Calculated properties

| formula | space group | system | functional | remark | result |
|---|---|---|---|---|---|
| cubic GaP | - | oxygen on the phosphorus site, overall spin moment 0 μB when the defect charge is +1, 1 μB when it is 0 | DD-r2SCAN | this level is far from its measurements; such values missed their lab check | E_em for electron capture at q = +1 (vertical, if radiative) 0.67 eV; vertical absorption energy for exciting an electron from the defect at charge 0 to the conduction band 1.46 eV; vertical PL energy, valence band hole captured by the defect at q = 0 0.90 eV; E_opt (vertical), hole photoionization to the valence band from charge +1 1.68 eV |
| clean TiN(100) surface | - | reaction Mo(cht)(CO)3 → Mo(cht)(CO)2* + CO* (Mo(cht)(CO)3 = tricarbonyl(cycloheptatriene)molybdenum), cell footprint 1.16 nm² | r2SCAN+rVV10 | not checked against measurements | reaction energy with the products still adsorbed and the surface annealed, referenced to the separated reactants -2.63 eV |
| NH3 adsorbed on Ni(111) | - | - | detailed balance with unit sticking on rev-vdW-DF2 | this method missed its lab check on binding energies | log10 k_des(200 °C) in s⁻¹ 5.8; log10 k_des(300 °C) in s⁻¹ 7.3; log10 k_des(400 °C) in s⁻¹ 8.4 |
| clean RuAl(110) surface | - | S atom (bonded to H and C, and to 2 Ru of the surface) of intact adsorbed MeSH, areal coverage of 1.00 per square nanometer | RPBE ΔSCF on r2SCAN+rVV10 geometries | not checked against measurements; at best metastable, as a reacted form is lower | core-level S 2p3/2 binding-energy shift (relative to S bonded to H and C in gaseous MeSH, after adding the adsorbate-free surface's work function) -0.68 eV |
| am-SiO2 with a surface OH concentration of 4.1 per nm² | - | reacted AlEt3 (split into C4H10Al (on O) and C2H5 (on Si)), areal coverage of 0.69 per square nanometer | r2SCAN on r2SCAN+rVV10 geometries | one small patch, and a learned potential made the glass; the surface is metastable, as it has a lower form; other products may be lower | adsorbate-induced VL shift vs. the surface before adsorption -0.23 eV |
| formation of CN* and H* from adsorbed CNH on (010)-oriented ScSi with Sc/Si surface termination (Miller indices for c < a < b) | - | - | r2SCAN+rVV10//rev-vdW-DF2 | the same calculation in rev-vdW-DF2 missed its lab check | transition-state energy relative to the adsorbed reactant 1.20 eV |
| native oxide of molybdenum, modeled as amorphous MoO3 with 4.1 OH per nm² | - | MoCl5 adsorbed on a full inhibitor layer of ethanol (bound by EtOH + OH* → C2H5O* + H2O; 3.4 per nm²), less one molecule per cell,, 1.46 nm² supercell, gas pressure 10 Pa | transition-state theory on HSE06-D3(BJ)//r2SCAN+rVV10 | not checked against measurements; one patch of a glass that a learned potential made; with estimated vibrations | log10 of the equilibrium fractional coverage by the intact molecule at 400 °C, ignoring reactions -5.0 |
| decomposition HN(CH3)2* → CH3NHCH2* + H* over Ni-terminated δ-Ni2Si(100), indexed with b < a < c | - | - | harmonic transition-state theory on RPBE//rev-vdW-DF2 | - | log10 of the forward rate constant in s⁻¹ at 200 °C 1.4; log10 of the forward rate constant in s⁻¹ at 300 °C 3.3; log10 of the forward rate constant in s⁻¹ at 400 °C 4.6; base-10 logarithm of the per-site reverse rate constant in s⁻¹ at 300 °C and unit coverages 8.6; base-10 logarithm of the reactive sticking coefficient at 300 °C -7.5 |
| ZnGaInO4 | P2/m, #10 | rhenium on the gallium site, cation-ordered structure, total magnetic moment 2 μB for q = +2 and 3 μB for q = +1 | r²SCAN | one charge would lose its carrier to a band | ΔQ in the one-dimensional configuration coordinate diagram (+2/+1) 3.94 amu^½ Å; maximum displacement of any atom between the q = +2 and q = +1 geometries 0.21 Å |
| Pca2₁ ZrO2 with 9.38% Mg on cation sites, compensated by vacancies on 4.69% of O sites | - | fully relaxed (zero stress), one Zr29Mg3O61 SQS realization, single ferroelectric domain, Voigt axes 1 ∥ long lattice vector and 3 ∥ P counted from fluorite | r2SCAN+rVV10 | not checked against measurements; a more distorted form of the stress-free polar phase is lower; functionals disagree widely | piezoelectric coefficient d33 -0.6 pm/V; d33,f with in-plane substrate clamping, along c -0.97 pm/V |
| Cl⁻ formation from gas-phase MoOCl(NH2)⁻ by neutral loss of MoO(NH2) | - | - | ωB97M-V//ωB97X-D3(BJ) | not checked against measurements | dissociation energy at 0 K 2.44 eV |
| F-43m 3C-SiC with Sn impurities filling 3.7% of the Si sites (N_Sn = 1.8×10²¹ cm⁻³) | - | periodically repeated neutral dopants, lattice constants fixed at the undoped r2SCAN values, no SOC | LAK on r2SCAN geometries | the same calculation in HSE06 missed its lab check | calculated change in E_g with doping (host-like valence edge to host-like conduction edge) -0.071 eV |
| charge-compensated Gd/Sc co-doped polar orthorhombic Hf0.5Zr0.5O2 (Pca2_1) with Gd on 3.12% and Sc on 3.12% of cation sites and vacancies on 1.56% of O sites | - | stress-free, Hf15Zr15GdScO63 SQS supercell, one configuration | r²SCAN | not checked against measurements | bulk modulus K (VRH) 209 GPa; Hill-averaged shear modulus 104 GPa |
| H2S on the bare ruthenium (0001) surface | - | molecular adsorption, coverage 0.99 nm⁻² | RPBE | the same calculation in r2SCAN+rVV10 missed its lab check; at best metastable, as a reacted form is lower in r2SCAN+rVV10 | E_ad (negative values indicate attraction to the surface) -0.54 eV |
| AlSc | Pm-3m, #221 | aluminum vacancy | RPBE + transition-state theory with r2SCAN vibrations | the same calculation in r2SCAN missed its lab check on diffusion in compounds | log₁₀ of the defect's own diffusivity (cm²/s, not multiplied by defect concentration) at 300 °C -15.1 |
| electron-impact cracking of FeI3 gas to FeI2⁺ + I + 2e⁻ | - | - | PBE0-D3(BJ)//ωB97X-D3(BJ) | not checked against measurements; includes a large, rough spin-orbit shift; a ground state's spin is unsure | thermodynamic threshold (T = 0 K) 10.48 eV |
| amorphous In-Ga-Zn-O (In:Ga:Zn = 1:1:2) | - | O atom (bonded to 1 In, 1 Ga and 1 Zn at 1.82 to 2.09 Å), quenched structure 6, no defects | HSE06 on r2SCAN geometries | such values missed their lab check; a learned potential made the glass | ¹⁷O QCC (C_Q) 4.87 MHz |
| amorphous Si2N2O with 1.7 NH2, 3.4 OH and 3.4 NH per nm² | - | Ge2H6 adsorbed, 1.18 nm² cell, gas at 10 Pa | transition-state theory on rev-vdW-DF2//r2SCAN+rVV10 | not checked against measurements; one patch of a glass that a learned potential made; the slab has a lower form | log10 of the equilibrium fractional coverage by the intact molecule at 250 °C, ignoring reactions -8.8 |
| amorphous HfO2 film surface with an areal OH density of 6.7/nm² | - | reaction O-[C3H9Si]* + Hf(NMe2)4 → O-Hf(NMe2)3* + [C3H9Si]NMe2 (Hf(NMe2)4 = tetrakis(dimethylamido)hafnium) at a full inhibitor layer of (diethylamino)trimethylsilane (bound by SiMe3(NEt2) + H* → SiC3H9* + C4H11N; 2.5 per nm²), cell footprint 1.19 nm² | rev-vdW-DF2//r2SCAN+rVV10 | not checked against measurements; an unconfirmed saddle; one patch of a glass that a learned potential made; other bonds change too | saddle-point energy relative to the isolated reactants 1.05 eV; energy barrier with respect to the adsorbed state 1.77 eV |
| AlNi | Pm-3m, #221 | interstitial sulfur (S_i) diffusion | RPBE + harmonic transition-state theory on rescaled r2SCAN geometries and vibrations | not checked against measurements; the small cell strains the saddle, raising its energy; most of the impurity would be trapped at vacancies, so a measured diffusivity would be lower | log10 of the diffusion coefficient in m²/s at 100 °C -12.2; log10 of the diffusion coefficient in m²/s at 400 °C -10.0; log10 of the diffusion coefficient in m²/s at 800 °C -9.0; Arrhenius activation energy E_a of diffusion at 400 °C 0.36 eV; log10 D_0 (D_0 in m²/s, T = 400 °C) -7.3 |
| monolayer WS2 on bilayer MoS2 with the bottom-to-top stacking sequence AbA CaC AcA | - | stacking listed bottom to top, anions in uppercase, layers strained to a common in-plane lattice constant | HSE06-D3(BJ) on r2SCAN+rVV10 geometries | not checked against measurements | change in electrostatic potential from the bottom vacuum to the top vacuum 74.6 mV; OOP 2D polarization (positive when pointing up) 0.661 pC/m |
| diamond cubic Si | - | substitutional sulfur impurity, overall spin moment 0 μB when the defect charge is +2, 1 μB when it is +1 | HSE06 | - | ΔQ in the one-dimensional configuration coordinate diagram (+2/+1) 0.42 amu^½ Å; maximum displacement of any atom between the q = +2 and q = +1 geometries 0.02 Å |
| tetragonal (P42/nmc) HfO2 with Al on 3.12% of the cation sites and Nb on 3.12% of the cation sites | - | stress-free, one quasi-random Hf30AlNbO64 cell | HSE06 on r2SCAN+rVV10 geometries | not checked against measurements | calculated E_g (counting any defect levels) 4.93 eV |
| organosilicate glass (SiCOH) with CH3/Si = 1 (Si22C22O33H66 model) | - | reaction Si-CH3 + H2 → Si-H + CH4 of one molecule with one Si-CH3 bond, single typical site: bond length 1.84 Å, Si under attack with 3 O and 1 C neighbors, departing C with 3 H and 1 Si neighbors and angles to the bond of 110°, 111° and 113° | r2SCAN+rVV10 | the glass is a bond-switching model; other bonds change too | change in zero-point energy from the isolated gas molecule and empty glass to the transition state 0.13 eV |
| W2N | I41/amd, #141 | random distribution of Cl on the N sublattice, 19% of N sites, equivalent to 6.2 per 100 total lattice sites | LDA on PBEsol geometries | the lattice partly rebuilt itself on relaxing; a cell changed shape, which a film might not allow; not fully relaxed | Fermi-level DOS per atom 0.50 states/(eV atom) |
| amorphous In-Ga-Zn-O (In:Ga:Zn = 5:1:6) | - | O atom (neighbours Zn at 1.97 Å (which has 4 O), Zn at 1.97 Å (4 O), In at 2.08 Å (5 O), Zn at 2.19 Å (5 O)), no defects, quench #2, broadening = 1 eV, energy calibrated to expt. ZnO peak | r2SCAN with half a core hole | such values missed their lab check; a learned potential made the glass | position of the 5th of 5 absorption peaks at the O K edge 545.6 eV |
| (11-20) surface of α (corundum, R-3c) Al2O3 | - | with water at a chemical potential of -1.5 eV from a free molecule's energy at 0 K, lowest termination found | r2SCAN+rVV10 | this method missed its lab check | surface energy 1.91 J/m² |
| charge-compensated Al/Ce co-doped polar orthorhombic Hf0.5Zr0.5O2 (Pca2_1) with Al on 6.25% and Ce on 3.12% of cation sites and vacancies on 1.56% of O sites | - | zero stress, single Zr15Hf14Al2CeO63 SQS, homogeneous polarization switching via Pbcm, O ions crossing the cation planes | HSE06 on r2SCAN+rVV10 geometries | - | calculated E_g (at the transition state) 3.49 eV |
| surface reaction CH3NC(CH3)NCH2O(ads) + O(ads) → CH3NC(CH3)NCHO(ads) + OH(ads) on Cu(111) | - | - | optB88-vdW//rev-vdW-DF2 | not checked against measurements | energy change of the surface reaction, each species adsorbed on its own -0.90 eV |
| the aqueous cleavage of the Si-N bond of Si(NH2)3-NH2 (a cluster model of silicon nitride) by H3PO4 | - | 3 further explicit waters, etchant at 1 mol/L, associative path | PBE0-D3(BJ)/SMD//B3LYP-D4 | this method missed its lab check; the change with temperature is unreliable; ωB97M-V's Si-N barriers are far below those from measured etch rates | common logarithm of the transition-state theory (TST) rate per bond per second in 1 molar etchant at 80 °C 6.3; common logarithm of the transition-state theory (TST) rate per bond per second in 1 molar etchant at 160 °C 7.5 |
| MoF5* decomposition to MoF4* + F* over Mo/N-terminated β-Mo2N(001) | - | - | rev-vdW-DF2 | it probably has a faster way to split | transition-state Mo–F bond length for the bond being broken 3.03 Å; magnitude of the TS imaginary frequency with the slab atoms held fixed 102 cm-1; net QTAIM charge on the adsorbate in the transition state -1.67 e; ZPVE correction to the forward barrier height -0.03 eV |
| one iridium atom on an unsupported GaS monolayer with one sulfur vacancy on the upper side | - | - | RPBE on r2SCAN+rVV10 geometries | the same calculation in r2SCAN+rVV10 missed its lab check | binding energy at the most stable site, relative to the free atom (positive = bound) 6.71 eV; energy at the most stable site relative to an adatom on the pristine sheet -4.05 eV |